Sr₁₀Ni₅O₁₉ (C2/m); r²SCAN; bulk modulus B0 124 GPa
(112̄1)-oriented Tc₃N surface (P6₃22); RPBE; E_ads(N) from RPBE -0.90 eV
(011)-oriented Ni₃Ga₂GeSi₃ surface (Cm); the study of adsorption in the RPA (on RPBE's orbitals and structures); E(top) − E(best other site) for H in the RPA 0.00 eV
CaSe (R-3m); r²SCAN; calculated density 3.75 g cm⁻³; decomposition energy (negative if stable) 52 meV/atom; cohesion energy 4.58 eV atom⁻¹ [expt.: CaSe (Fm-3m): density = 3.82 g/cm³, cohesive energy = 191 kcal/mol (298 K)]
YSn₄ (I4/m); r²SCAN; net spin moment 0.0 μB per atom
(100)-oriented CaLaAlO₄ surface (I4mm); r²SCAN; surface energy per unit area 1.4 J/m²
V2Tc (P-3m1); r²SCAN; cell volume per atom 13 A^3/atom
HfZr₂C₂Te (P6₃/mmc); r²SCAN; computed band-gap energy 0.0 eV
reidite (ZrSiO4) (I41/a); HSE; net spin moment 0.0 μB per atom
Al₄GeO₈ (C2/m); HSE; net spin moment 0.0 μB per atom
Zn3BeSe4 (P-4m2); HSE; computed band-gap energy 2.9 eV
Pt₁₉Ag₆Au₅B₄ (Cm); r²SCAN; net spin moment 0.0 μB per atom